Calculated properties

Compound	Symmetry	Method	Formation enthalpy [eV/atom]
HfNb₂Ti	F4̄3m	r²SCAN	0.1